Relaxed structures from a DFT study of these cases:
- SiH3(NSi2H6) adsorbed on a full inhibitor layer of butanethiol (bound by BuSH → C4H9S* + ½ H2; 6.1 per nm²) on bare W(110)
- the reaction SiH3(NSi2H6) → SiH2(NSi2H6)* + H* at a full inhibitor layer of butanethiol (bound by BuSH → C4H9S* + ½ H2; 6.1 per nm²) on bare W(110)
- the reaction SiH3(NSi2H6) → SiH3* + NSi2H6* at a full inhibitor layer of butanethiol (bound by BuSH → C4H9S* + ½ H2; 6.1 per nm²) on bare W(110)
- the reaction [C4H9S]* + SiH3(NSi2H6) → NSi2H6* + [C4H9S]SiH3 at a full inhibitor layer of butanethiol (bound by BuSH → C4H9S* + ½ H2; 6.1 per nm²) on bare W(110)
- SiH3(NSi2H6) adsorbed on a full inhibitor layer of butanethiol (bound by BuSH → C4H9S* + ½ H2; 6.1 per nm²), less one molecule per cell, on bare W(110)
- the reaction SiH3(NSi2H6) → SiH2(NSi2H6)* + H* at a full inhibitor layer of butanethiol (bound by BuSH → C4H9S* + ½ H2; 6.1 per nm²), less one molecule per cell, on bare W(110)
- the reaction SiH3(NSi2H6) → SiH3* + NSi2H6* at a full inhibitor layer of butanethiol (bound by BuSH → C4H9S* + ½ H2; 6.1 per nm²), less one molecule per cell, on bare W(110)
- the reaction [C4H9S]* + SiH3(NSi2H6) → NSi2H6* + [C4H9S]SiH3 at a full inhibitor layer of butanethiol (bound by BuSH → C4H9S* + ½ H2; 6.1 per nm²), less one molecule per cell, on bare W(110)

They can include metastable forms and reference structures, such as a clean host or a free molecule. Learned potentials proposed many of the starting structures, and made any amorphous part.

A slab (C32H81NS8Si3W84), relaxed in r2SCAN+rVV10 with the first 42 atoms held:
209
Lattice="12.9382 0 0 -5.9863 11.47 0 0 0 30" pbc="T T F"
W 3.862 0.273 6
W 11.586 0.819 6
W 6.373 1.365 6
W 1.159 1.912 6
W 8.883 2.458 6
W 3.669 3.004 6
W -1.545 3.55 6
W 6.179 4.096 6
W 0.965 4.643 6
W 8.69 5.189 6
W 3.476 5.735 6
W -1.738 6.281 6
W 5.986 6.827 6
W 0.772 7.374 6
W 8.497 7.92 6
W 3.283 8.466 6
W -1.931 9.012 6
W 5.793 9.558 6
W 0.579 10.104 6
W -4.635 10.651 6
W 3.09 11.197 6
W 0 0 8.235
W 7.724 0.546 8.235
W 2.51 1.092 8.235
W 10.235 1.639 8.235
W 5.021 2.185 8.235
W -0.193 2.731 8.235
W 7.531 3.277 8.235
W 2.317 3.823 8.235
W 10.042 4.37 8.235
W 4.828 4.916 8.235
W -0.386 5.462 8.235
W 7.338 6.008 8.235
W 2.124 6.554 8.235
W -3.09 7.101 8.235
W 4.635 7.647 8.235
W -0.579 8.193 8.235
W 7.145 8.739 8.235
W 1.931 9.285 8.235
W -3.283 9.832 8.235
W 4.441 10.378 8.235
W -0.772 10.924 8.235
W 3.858 0.275 10.456
W 11.583 0.814 10.483
W 6.375 1.357 10.458
W 1.168 1.912 10.488
W 8.883 2.465 10.465
W 3.683 3.004 10.46
W -1.548 3.559 10.488
W 6.171 4.102 10.46
W 0.958 4.629 10.48
W 8.693 5.186 10.456
W 3.465 5.727 10.497
W -1.744 6.293 10.46
W 5.983 6.826 10.466
W 0.771 7.36 10.497
W 8.488 7.919 10.458
W 3.279 8.458 10.454
W -1.923 9.008 10.461
W 5.8 9.567 10.484
W 0.58 10.101 10.466
W -4.628 10.654 10.465
W 3.094 11.206 10.484
W 7.711 0.556 12.613
W 2.517 1.085 12.62
W 5.017 2.173 12.647
W -0.226 2.677 12.605
W 7.514 3.27 12.643
W 10.031 4.371 12.619
W 4.826 4.928 12.646
W 2.163 6.618 12.616
W -3.1 7.092 12.646
W -0.568 8.197 12.645
W 7.16 8.733 12.612
W -3.282 9.815 12.645
W 4.411 10.328 12.618
W 7.337 5.997 12.652
W 4.634 7.625 12.691
W 1.912 9.274 12.691
W -0.782 10.918 12.651
W 10.211 1.631 12.771
W 2.334 3.808 12.773
W -0.408 5.469 12.774
W 6.956 11.446 12.773
S 0.57 3.987 14.422
S 11.167 0.128 14.496
S 9.058 3.144 14.543
S 4.125 3.469 14.529
S -1.534 6.897 14.524
S 6.388 7.285 14.493
S 0.799 10.661 14.489
S -4.107 11.132 14.548
H 3.812 0.476 15.745
H 6.638 1.254 15.717
H 8.867 5.23 15.743
H 8.299 8.121 15.693
H 5.884 4.574 15.765
H -1.374 8.948 15.79
H 4.606 8.969 15.847
C 7.177 0.327 15.937
H 8.248 0.538 15.901
C 7.232 8.158 15.932
H 6.912 9.202 15.906
H 3.122 9.859 15.87
C 2.745 0.511 15.984
H 2.426 1.556 15.975
C 9.398 4.303 15.98
C 4.823 4.426 15.989
H 10.471 4.514 15.974
H 4.323 5.398 15.979
C -1.006 7.938 15.995
H 0.087 7.952 15.98
C 0.566 3.967 16.272
C 4.859 11.057 16.263
C 4.083 9.766 16.384
H 0.257 1.85 16.469
H -1.218 2.785 16.48
H 1.62 3.967 16.561
H 0.122 4.921 16.57
H 10.324 0.434 16.719
H 5.853 10.989 16.713
C -0.185 2.781 16.843
H 5.083 2.675 17.199
H 7.856 3.488 17.227
H 7.26 6.446 17.219
H -2.669 7.306 17.192
C 6.889 7.477 17.239
H -3.254 10.235 17.227
H -0.317 10.995 17.231
C 0.768 11.155 17.241
C 4.6 3.658 17.275
C 8.94 3.658 17.272
C -1.575 7.355 17.271
H 5.801 7.401 17.341
H 1.217 10.16 17.324
C -3.593 11.278 17.279
H 9.392 2.662 17.362
H 3.53 3.455 17.406
H -1.239 6.317 17.387
H 3.6 7.248 17.403
H -4.684 11.232 17.384
H 2.094 8.142 17.513
C 3.866 9.359 17.839
C 3.094 8.05 17.946
H 4.834 9.26 18.342
H 4.077 0.542 18.405
H 8.225 0.706 18.431
H 6.675 1.506 18.387
C -0.149 2.812 18.369
H 6.184 4.616 18.376
H 8.856 5.482 18.412
C 7.458 8.211 18.45
H 8.55 8.25 18.37
H -1.529 9.177 18.418
H 7.125 9.255 18.425
H 3.33 10.152 18.373
C 2.987 0.49 18.508
C 7.144 0.518 18.457
H 2.646 1.53 18.539
C 5.118 4.398 18.505
C 9.293 4.482 18.505
H 10.377 4.636 18.529
C -1.179 8.144 18.515
H 4.619 5.371 18.578
H -0.087 8.202 18.575
H 12.513 0.688 18.72
H 11.015 1.615 18.723
H 0.895 2.829 18.698
H -0.584 3.755 18.723
C 12.067 1.64 19.018
H 2.987 7.74 18.989
H 1.194 5.613 19.231
H 5.416 2.65 19.764
C 4.899 3.613 19.791
H 7.756 3.685 19.816
C 8.839 3.833 19.806
H 7.388 6.535 19.833
H -2.824 7.475 19.775
C -1.732 7.525 19.791
C 7.05 7.573 19.771
H -3.032 10.222 19.814
H -0.293 11.139 19.834
C -3.368 11.263 19.811
C 0.784 11.32 19.774
H 9.304 2.852 19.938
H 3.836 3.404 19.941
H -1.371 6.497 19.908
H 5.961 7.567 19.879
H 1.282 10.351 19.873
H -4.452 11.257 19.957
H -0.834 1.699 20.108
H 7.055 0.464 20.631
Si 1.547 5.982 20.628
H 7.468 8.113 20.624
H 3.068 0.292 20.672
H 5.256 4.162 20.665
H 9.102 4.445 20.671
H -1.434 8.091 20.676
H 1.755 2.794 20.804
H 3.013 5.798 20.788
H 1.197 7.404 20.857
N 0.712 5.003 21.793
Si 1.253 3.375 22.073
H -1.91 5.248 22.276
H 0.112 2.565 22.568
Si -0.566 5.595 22.808
H -0.462 7.067 22.934
H 2.348 3.321 23.075
H -0.431 4.97 24.148

A slab (C32H81NS8Si3W84), relaxed in r2SCAN+rVV10 with the first 42 atoms held:
209
Lattice="12.9382 0 0 -5.9863 11.47 0 0 0 30" pbc="T T F"
W 3.862 0.273 6
W 11.586 0.819 6
W 6.373 1.365 6
W 1.159 1.912 6
W 8.883 2.458 6
W 3.669 3.004 6
W -1.545 3.55 6
W 6.179 4.096 6
W 0.965 4.643 6
W 8.69 5.189 6
W 3.476 5.735 6
W -1.738 6.281 6
W 5.986 6.827 6
W 0.772 7.374 6
W 8.497 7.92 6
W 3.283 8.466 6
W -1.931 9.012 6
W 5.793 9.558 6
W 0.579 10.104 6
W -4.635 10.651 6
W 3.09 11.197 6
W 0 0 8.235
W 7.724 0.546 8.235
W 2.51 1.092 8.235
W 10.235 1.639 8.235
W 5.021 2.185 8.235
W -0.193 2.731 8.235
W 7.531 3.277 8.235
W 2.317 3.823 8.235
W 10.042 4.37 8.235
W 4.828 4.916 8.235
W -0.386 5.462 8.235
W 7.338 6.008 8.235
W 2.124 6.554 8.235
W -3.09 7.101 8.235
W 4.635 7.647 8.235
W -0.579 8.193 8.235
W 7.145 8.739 8.235
W 1.931 9.285 8.235
W -3.283 9.832 8.235
W 4.441 10.378 8.235
W -0.772 10.924 8.235
W 3.858 0.275 10.455
W 11.583 0.814 10.484
W 6.376 1.358 10.46
W 1.168 1.913 10.488
W 8.882 2.465 10.464
W 3.681 3.003 10.458
W -1.548 3.559 10.488
W 6.171 4.102 10.46
W 0.957 4.629 10.481
W 8.694 5.186 10.455
W 3.466 5.727 10.496
W -1.744 6.292 10.458
W 5.982 6.825 10.465
W 0.77 7.361 10.496
W 8.488 7.919 10.46
W 3.278 8.458 10.451
W -1.922 9.007 10.46
W 5.801 9.566 10.485
W 0.579 10.1 10.465
W -4.628 10.654 10.463
W 3.093 11.207 10.485
W 7.711 0.555 12.617
W 2.514 1.084 12.622
W 5.017 2.171 12.645
W -0.226 2.676 12.601
W 7.514 3.27 12.644
W 10.033 4.369 12.623
W 4.826 4.93 12.646
W 7.338 5.995 12.647
W 2.163 6.619 12.614
W -3.1 7.091 12.646
W -0.566 8.198 12.647
W 7.158 8.731 12.617
W -3.28 9.811 12.642
W 4.41 10.326 12.615
W -0.784 10.918 12.648
W 4.632 7.625 12.687
W 1.913 9.274 12.688
W 10.208 1.629 12.77
W 2.335 3.804 12.773
W -0.412 5.469 12.773
W 6.956 11.442 12.769
S 0.57 3.99 14.416
S 11.168 0.128 14.495
S 9.055 3.137 14.549
S 4.121 3.466 14.524
S -1.539 6.898 14.529
S 6.374 7.266 14.489
S 0.788 10.658 14.492
S -4.115 11.111 14.544
H 3.81 0.432 15.746
H 6.63 1.267 15.692
H 8.869 5.225 15.747
H 8.274 8.084 15.716
H 5.87 4.557 15.784
H -1.375 8.965 15.77
H 3.115 9.864 15.843
C 7.161 0.34 15.928
H 8.234 0.542 15.9
C 7.203 8.138 15.935
H 4.591 8.961 15.864
H 6.898 9.186 15.898
C 2.742 0.483 15.979
H 2.438 1.533 15.967
C 9.404 4.3 15.982
C 4.806 4.413 15.994
H 10.477 4.512 15.969
H 4.309 5.388 15.985
C -1.016 7.955 15.992
H 0.078 7.96 15.983
C 0.56 3.981 16.265
C 4.851 11.057 16.256
C 4.065 9.771 16.378
H 0.323 1.854 16.476
H -1.182 2.739 16.46
H 1.612 4.019 16.559
H 0.081 4.919 16.555
H 10.317 0.436 16.709
H 5.843 10.984 16.713
C -0.154 2.772 16.837
H 5.025 2.646 17.189
H 7.877 3.462 17.232
H 7.179 6.43 17.23
H -2.688 7.369 17.2
C 6.825 7.468 17.239
H -3.275 10.212 17.232
H -0.352 11.037 17.22
C 0.734 11.187 17.237
C 4.561 3.637 17.271
C 8.955 3.659 17.279
C -1.594 7.399 17.277
H 5.734 7.411 17.321
H 1.172 10.189 17.335
C -3.612 11.256 17.273
H 9.433 2.676 17.384
H 3.487 3.454 17.395
H -1.274 6.359 17.41
H 2.059 8.176 17.41
H -4.705 11.212 17.366
H 3.55 7.257 17.52
C 3.808 9.393 17.835
C 3.007 8.102 17.951
H 3.273 10.207 18.337
H 4.044 0.532 18.408
C 7.109 0.559 18.448
H 8.189 0.747 18.424
H 6.639 1.546 18.372
C -0.149 2.816 18.364
H 6.163 4.521 18.409
H 8.8 5.489 18.404
H 8.477 8.228 18.392
H -1.498 9.246 18.382
H 7.058 9.243 18.431
H 4.76 9.288 18.366
C 2.954 0.477 18.503
H 2.608 1.516 18.523
C 5.085 4.354 18.511
C 9.278 4.508 18.505
H 10.355 4.707 18.528
C -1.183 8.205 18.507
C 7.384 8.196 18.457
H 4.633 5.35 18.572
H -0.09 8.228 18.574
H 12.546 0.689 18.714
H 11.032 1.588 18.695
H 0.887 2.863 18.721
H -0.617 3.75 18.692
C 12.078 1.633 19.005
H 2.784 7.869 18.996
H 1.828 5.236 19.244
H 5.26 2.592 19.777
C 4.796 3.581 19.79
H 7.78 3.641 19.82
C 8.853 3.852 19.812
H 7.289 6.517 19.833
H -2.856 7.629 19.772
C -1.763 7.635 19.795
C 6.955 7.556 19.771
H -3.067 10.217 19.816
H -0.331 11.193 19.831
C -3.407 11.256 19.807
C 0.746 11.368 19.768
H 3.719 3.422 19.908
H -1.436 6.603 19.943
H 5.864 7.553 19.863
H 1.239 10.397 19.87
H -4.491 11.246 19.948
H 9.374 2.903 19.961
H -0.837 1.694 20.095
H 7.022 0.513 20.623
Si 1.954 5.739 20.638
H 7.362 8.091 20.632
H 3.022 0.291 20.668
H 5.16 4.111 20.673
H 9.073 4.492 20.67
H -1.448 8.211 20.667
H 1.055 6.914 20.777
H -0.941 4.518 20.888
H 3.356 6.156 20.875
N 1.519 4.538 21.813
Si -0.161 4.212 22.112
H 3.068 2.4 22.277
H -0.332 2.779 22.46
Si 2.669 3.721 22.826
H 3.878 4.559 22.993
H -0.692 5.034 23.228
H 2.033 3.49 24.149

A slab (C32H81NS8Si3W84), relaxed in r2SCAN+rVV10 with the first 42 atoms held:
209
Lattice="12.9382 0 0 -5.9863 11.47 0 0 0 30" pbc="T T F"
W 3.862 0.273 6
W 11.586 0.819 6
W 6.373 1.365 6
W 1.159 1.912 6
W 8.883 2.458 6
W 3.669 3.004 6
W -1.545 3.55 6
W 6.179 4.096 6
W 0.965 4.643 6
W 8.69 5.189 6
W 3.476 5.735 6
W -1.738 6.281 6
W 5.986 6.827 6
W 0.772 7.374 6
W 8.497 7.92 6
W 3.283 8.466 6
W -1.931 9.012 6
W 5.793 9.558 6
W 0.579 10.104 6
W -4.635 10.651 6
W 3.09 11.197 6
W 0 0 8.235
W 7.724 0.546 8.235
W 2.51 1.092 8.235
W 10.235 1.639 8.235
W 5.021 2.185 8.235
W -0.193 2.731 8.235
W 7.531 3.277 8.235
W 2.317 3.823 8.235
W 10.042 4.37 8.235
W 4.828 4.916 8.235
W -0.386 5.462 8.235
W 7.338 6.008 8.235
W 2.124 6.554 8.235
W -3.09 7.101 8.235
W 4.635 7.647 8.235
W -0.579 8.193 8.235
W 7.145 8.739 8.235
W 1.931 9.285 8.235
W -3.283 9.832 8.235
W 4.441 10.378 8.235
W -0.772 10.924 8.235
W 8.862 2.472 10.44
W 3.866 0.271 10.466
W 11.576 0.816 10.47
W 6.375 1.363 10.461
W 1.154 1.893 10.491
W 3.662 2.998 10.479
W -1.533 3.558 10.487
W 6.166 4.096 10.46
W 0.953 4.631 10.492
W 8.694 5.183 10.458
W 3.496 5.736 10.474
W -1.743 6.284 10.471
W 5.989 6.829 10.469
W 0.755 7.366 10.462
W 8.493 7.925 10.463
W 3.28 8.463 10.471
W -1.923 9.008 10.462
W 5.795 9.559 10.51
W 0.578 10.115 10.456
W -4.624 10.646 10.459
W 3.092 11.199 10.464
W 2.532 1.084 12.64
W 10.207 1.635 12.607
W 5.028 2.183 12.65
W 4.829 4.899 12.631
W 7.331 5.987 12.612
W 2.091 6.506 12.634
W -0.569 8.205 12.622
W 7.195 8.718 12.631
W 1.917 9.276 12.622
W -3.253 9.818 12.632
W 7.726 0.569 12.668
W -0.207 2.714 12.686
W 7.541 3.275 12.669
W 2.335 3.768 12.68
W 10.024 4.374 12.656
W -3.081 7.093 12.652
W 4.45 10.372 12.694
W -0.748 10.926 12.677
W -0.403 5.429 12.783
W 4.614 7.676 12.841
W -5.927 11.435 12.759
H 4.614 9.1 14.053
S 11.203 0.46 14.417
H 1.768 6.435 14.424
S 4.054 3.468 14.517
S 6.413 7.206 14.483
H 2.045 9.249 14.485
S -4.199 11.077 14.513
S -1.56 7.069 14.571
Si 2.764 7.814 14.59
S 8.921 3.472 14.685
S 0.268 4 14.687
S 0.612 11.249 14.718
H -1.724 9.245 15.628
H 5.754 1.856 15.678
H 3.257 1.042 15.809
H 5.907 4.252 15.837
H 7.835 5.363 15.779
H 6.678 9.22 15.795
H -1.781 3.542 15.914
H 4.547 5.391 15.92
H 8.069 8.123 15.929
C 2.265 0.628 16.011
C 6.421 1.072 16.03
H 1.543 1.449 16.029
C 4.829 4.338 15.997
C 8.701 4.75 16.028
H 9.587 5.389 16.003
C 6.977 8.183 15.964
C -1.31 8.296 15.98
H 9.591 0.559 16.109
H 7.42 1.506 16.125
H -0.229 8.412 16.082
C 10.663 0.757 16.159
C -0.838 4.019 16.177
H 10.791 1.828 16.29
H -1.038 5.081 16.327
H 2.293 5.128 16.31
N 2.651 7.741 16.342
H 2.788 10.349 16.611
Si 1.918 6.337 17.052
H 0.442 6.443 17.078
H 5.243 10.383 17.119
H 6.589 6.516 17.248
C 6.386 7.591 17.227
H 5.296 7.688 17.2
H -3.046 7.913 17.193
H -2.916 10.538 17.24
H 12.419 0.197 17.264
C 5.979 0.417 17.334
H 3.284 3.659 17.332
C 4.377 3.713 17.303
H -1.799 6.697 17.329
C -1.96 7.777 17.252
H -4.66 10.623 17.266
H 0.258 10.824 17.311
C -3.755 11.241 17.262
C 5.357 11.461 17.265
H 4.887 0.443 17.419
H -0.213 2.33 17.365
H 4.728 2.68 17.36
H 9.301 3.223 17.42
C -0.154 3.422 17.395
H 7.585 3.526 17.395
H 0.917 3.659 17.369
C 8.557 4.029 17.358
Si 2.725 9.105 17.399
H 3.887 9.016 18.319
H 1.528 9.138 18.277
H 4.579 5.544 18.413
H 6.751 9.321 18.447
C 2.273 0.607 18.54
H 7.705 1.004 18.457
H 3.14 1.276 18.518
C 4.878 4.496 18.513
H 5.973 4.498 18.514
H 9.71 5.413 18.521
H 8.006 5.762 18.512
H 2.359 6.249 18.475
H 8.032 8.136 18.492
C 6.942 8.245 18.487
C -1.412 8.43 18.517
H -1.535 9.515 18.46
H 9.659 0.179 18.586
C 10.728 0.42 18.6
C 6.616 1.043 18.57
H 1.397 1.263 18.558
H 6.368 2.108 18.622
C 8.725 4.941 18.567
H -0.333 8.256 18.557
H 10.781 1.512 18.666
H -1.816 3.722 18.727
C -0.746 3.942 18.702
H -0.663 5.035 18.709
C 4.357 3.943 19.831
C 6.358 7.671 19.772
H 5.27 7.769 19.786
C -2.053 7.895 19.791
H -3.137 8.04 19.789
H -4.501 10.509 19.82
H 0.466 10.767 19.846
C -3.678 11.227 19.803
C 5.383 11.273 19.833
C 6.202 0.36 19.866
C -0.074 3.37 19.942
H 0.999 3.578 19.936
H 3.265 3.992 19.863
C 8.564 4.207 19.892
H 6.591 6.609 19.876
H -1.866 6.824 19.902
H 5.229 10.195 19.865
H -2.752 10.654 19.869
H 6.459 11.459 19.853
H 5.124 0.44 20.024
H -0.2 2.287 19.999
H 4.644 2.897 19.968
H 9.264 3.369 19.967
H 7.557 3.795 19.999
H 10.943 0.227 20.745
H 2.234 0.375 20.701
H 6.697 0.808 20.731
H 4.741 4.51 20.683
H 8.744 4.87 20.741
H 6.753 8.186 20.65
H -1.654 8.395 20.676
H -0.493 3.801 20.854

A slab (C32H81NS8Si3W84), relaxed in r2SCAN+rVV10 with the first 42 atoms held:
209
Lattice="12.9382 0 0 -5.9863 11.47 0 0 0 30" pbc="T T F"
W 3.862 0.273 6
W 11.586 0.819 6
W 6.373 1.365 6
W 1.159 1.912 6
W 8.883 2.458 6
W 3.669 3.004 6
W -1.545 3.55 6
W 6.179 4.096 6
W 0.965 4.643 6
W 8.69 5.189 6
W 3.476 5.735 6
W -1.738 6.281 6
W 5.986 6.827 6
W 0.772 7.374 6
W 8.497 7.92 6
W 3.283 8.466 6
W -1.931 9.012 6
W 5.793 9.558 6
W 0.579 10.104 6
W -4.635 10.651 6
W 3.09 11.197 6
W 0 0 8.235
W 7.724 0.546 8.235
W 2.51 1.092 8.235
W 10.235 1.639 8.235
W 5.021 2.185 8.235
W -0.193 2.731 8.235
W 7.531 3.277 8.235
W 2.317 3.823 8.235
W 10.042 4.37 8.235
W 4.828 4.916 8.235
W -0.386 5.462 8.235
W 7.338 6.008 8.235
W 2.124 6.554 8.235
W -3.09 7.101 8.235
W 4.635 7.647 8.235
W -0.579 8.193 8.235
W 7.145 8.739 8.235
W 1.931 9.285 8.235
W -3.283 9.832 8.235
W 4.441 10.378 8.235
W -0.772 10.924 8.235
W 8.86 2.47 10.442
W 3.867 0.272 10.465
W 11.573 0.817 10.468
W 6.375 1.36 10.467
W 1.152 1.891 10.493
W 3.66 2.997 10.478
W -1.535 3.557 10.488
W 6.168 4.097 10.457
W 0.951 4.631 10.494
W 8.694 5.183 10.458
W 3.496 5.736 10.469
W -1.743 6.283 10.47
W 5.992 6.831 10.466
W 0.756 7.367 10.458
W 8.494 7.925 10.462
W 3.281 8.463 10.467
W -1.923 9.01 10.464
W 5.795 9.561 10.509
W 0.577 10.115 10.459
W -4.623 10.645 10.457
W 3.09 11.199 10.469
W 2.538 1.084 12.642
W 10.203 1.634 12.605
W 5.024 2.187 12.648
W 4.832 4.907 12.619
W 7.332 5.992 12.613
W 2.093 6.5 12.625
W -0.566 8.198 12.625
W 7.197 8.719 12.629
W 1.92 9.277 12.619
W -3.247 9.818 12.625
W 7.715 0.57 12.688
W -0.207 2.714 12.695
W 7.538 3.279 12.666
W 2.335 3.766 12.678
W 10.022 4.373 12.66
W -3.079 7.089 12.654
W 4.449 10.371 12.699
W -0.734 10.916 12.686
W -0.403 5.423 12.774
W 4.621 7.677 12.831
W -5.928 11.435 12.759
H 4.606 9.091 14.053
S 11.212 0.465 14.413
H 1.798 6.408 14.419
S 4.075 3.513 14.511
S 6.407 7.209 14.486
H 2.036 9.252 14.473
S -4.225 11.093 14.508
S -1.565 7.091 14.581
Si 2.765 7.807 14.572
S 8.912 3.467 14.691
S 0.269 4.014 14.694
S 0.567 11.25 14.761
H 4.986 1.376 15.607
H -1.842 9.246 15.652
H 6.693 9.261 15.747
H 2.905 1.364 15.788
H 5.941 4.359 15.77
H 7.873 5.408 15.751
H -1.781 3.562 15.932
H 4.544 5.445 15.903
C 6.983 8.226 15.941
H 8.074 8.154 15.907
C 2.059 0.709 16.005
C 5.948 1.037 15.98
H 6.638 1.885 15.955
C 4.869 4.405 15.97
C 8.716 4.768 16.014
H 9.621 5.377 15.991
C -1.381 8.317 15.998
H 1.161 1.327 16.055
H -0.307 8.487 16.102
H 9.663 0.654 16.157
C 10.747 0.788 16.175
C -0.838 4.044 16.186
H 10.939 1.85 16.296
H -1.04 5.108 16.317
N 2.687 7.738 16.32
H 2.349 5.12 16.44
H 3.011 10.318 16.431
H 0.433 6.465 16.951
Si 1.905 6.376 17.055
H 5.251 10.391 17.136
H 12.503 0.134 17.232
H 6.552 6.585 17.242
C 6.388 7.666 17.218
H -3.095 7.839 17.207
H 5.301 7.801 17.206
H -2.74 10.832 17.169
C -3.706 11.339 17.247
H 3.406 3.596 17.323
C 4.488 3.762 17.29
C 8.535 4.065 17.348
H -1.79 6.686 17.335
C -2.004 7.758 17.266
Si 2.693 9.168 17.29
H -4.461 10.545 17.303
H -0.249 10.807 17.293
C 5.432 11.461 17.267
C 5.825 0.426 17.378
H -0.211 2.379 17.409
H 4.95 2.777 17.364
H 9.244 3.23 17.423
C -0.146 3.471 17.411
H 7.542 3.604 17.377
H 0.926 3.698 17.368
H 4.891 0.764 17.842
H 7.91 0.435 17.858
H 1.371 9.354 17.933
C 6.973 0.774 18.311
H 2.91 1.564 18.424
H 7.06 1.862 18.381
H 4.459 5.591 18.433
H 3.684 9.059 18.396
H 6.832 9.384 18.433
C 2.222 0.717 18.516
C 4.906 4.594 18.497
H 5.989 4.748 18.471
H 9.72 5.418 18.514
H 8.028 5.82 18.491
H 2.232 6.396 18.512
H 8.068 8.153 18.461
C 6.983 8.303 18.469
C -1.492 8.427 18.538
H -1.68 9.502 18.49
H 9.788 0.29 18.637
C 10.869 0.465 18.617
H 1.224 1.158 18.594
C 8.721 4.977 18.554
H -0.404 8.313 18.576
H 10.991 1.552 18.675
C -0.719 4.017 18.715
H -0.648 5.111 18.696
H -1.786 3.785 18.77
C 6.807 0.195 19.709
H 0.717 10.578 19.682
C 4.514 3.931 19.81
C 6.395 7.746 19.759
H -3.192 7.948 19.812
C -2.103 7.857 19.812
H 5.309 7.867 19.779
H -2.407 11.075 19.795
C 5.516 11.283 19.836
C -3.449 11.402 19.782
H 6.604 11.389 19.83
H 4.965 2.938 19.896
H 1.059 3.704 19.914
H 3.43 3.805 19.873
C 8.529 4.248 19.877
H 6.605 6.68 19.866
H -1.864 6.796 19.923
H 5.285 10.219 19.881
H -4.073 10.507 19.858
H -0.122 2.4 20.039
H 9.215 3.399 19.961
C -0.011 3.483 19.953
H 7.514 3.853 19.971
H 5.911 0.599 20.189
H 7.66 0.436 20.349
H 6.805 8.256 20.634
H 2.368 0.538 20.675
H 4.833 4.52 20.672
H 8.71 4.908 20.729
H -1.727 8.376 20.695
H 11.13 0.272 20.755
H -0.412 3.931 20.864
